Simulation summary

crystal  space group  method  result
BaLa2O2  I4/mmm  DFT-r2SCAN  elongation of the equilibrium shape 1; flatness of the equilibrium shape 1.34; mean surface energy of the equilibrium shape 0.455 J/m²; formation energy of a 5 nm particle -2.298 eV per atom; sphericity of the equilibrium shape 0.90
YNbGe  P4/nmm  DFT-r2SCAN  elongation of the equilibrium shape 1; flatness of the equilibrium shape 1.64; share of the equilibrium shape on its main form of face 35.5 %; mean surface energy of the equilibrium shape 1.45 J/m²; formation energy of a 5 nm particle -0.499 eV per atom; sphericity of the equilibrium shape 0.90
Fe3Co4  I4/mmm  DFT-r2SCAN  elongation of the equilibrium shape 1; flatness of the equilibrium shape 1.03; share of the equilibrium shape on its main form of face 41 %; mean surface energy of the equilibrium shape 2.771 J/m²; formation energy of a 5 nm particle 0.058 eV per atom; sphericity of the equilibrium shape 0.95
In2HfF6  P-3m1  DFT-r2SCAN  elongation of the equilibrium shape 1; flatness of the equilibrium shape 2.167; share of the equilibrium shape on its main form of face 53 %; mean surface energy of the equilibrium shape 0.11 J/m²; formation energy of a 5 nm particle -3.052 eV per atom
hexagonal NbSi2  -  r²SCAN+rVV10  elongation of the equilibrium shape 1.08; flatness of the equilibrium shape 1; mean surface energy of the equilibrium shape 2.273 J/m²; formation energy of a 5 nm particle -0.304 eV per atom; sphericity of the equilibrium shape 0.96
Ca4In2N  I4_1/amd  DFT-r2SCAN  elongation of the equilibrium shape 1.12; flatness of the equilibrium shape 1; share of the equilibrium shape on its main form of face 33 %; mean surface energy of the equilibrium shape 0.86 J/m²; formation energy of a 5 nm particle -0.630 eV per atom; sphericity of the equilibrium shape 0.95
Y5Ga2Bi2  Cmce  DFT-r2SCAN  elongation of the equilibrium shape 1.03; flatness of the equilibrium shape 1.425; share of the equilibrium shape on its main form of face 37 %; mean surface energy of the equilibrium shape 0.91 J/m²; formation energy of a 5 nm particle -0.687 eV per atom; sphericity of the equilibrium shape 0.90
HgSnAs2  P-4m2  r²SCAN+rVV10  elongation of the equilibrium shape 1; flatness of the equilibrium shape 1.59; share of the equilibrium shape on its main form of face 42 %; mean surface energy of the equilibrium shape 0.45 J/m²; formation energy of a 5 nm particle 0.094 eV per atom; sphericity of the equilibrium shape 0.87
Zr10Ga3Bi3  P-62m  DFT-r2SCAN  elongation of the equilibrium shape 1; flatness of the equilibrium shape 1.072; share of the equilibrium shape on its main form of face 35 %; mean surface energy of the equilibrium shape 1.47 J/m²; formation energy of a 5 nm particle -0.275 eV per atom; sphericity of the equilibrium shape 0.96
Sc5GaTe4  I4/m  r²SCAN+rVV10  elongation of the equilibrium shape 1; flatness of the equilibrium shape 1.011; share of the equilibrium shape on its main form of face 40 %; mean surface energy of the equilibrium shape 0.67 J/m²; formation energy of a 5 nm particle -1.068 eV per atom; sphericity of the equilibrium shape 0.85
pyrochlore Y2Hf2O7  -  DFT-r2SCAN  elongation of the equilibrium shape 1; flatness of the equilibrium shape 1; share of the equilibrium shape on its main form of face 69 %; mean surface energy of the equilibrium shape 1.272 J/m²; formation energy of a 5 nm particle -3.701 eV per atom; sphericity of the equilibrium shape 0.93
Li3Cu2Zn4  P-3m1  r²SCAN+rVV10  elongation of the equilibrium shape 1; flatness of the equilibrium shape 1.22; share of the equilibrium shape on its main form of face 23 %; mean surface energy of the equilibrium shape 1.172 J/m²; formation energy of a 5 nm particle -0.040 eV per atom; sphericity of the equilibrium shape 0.95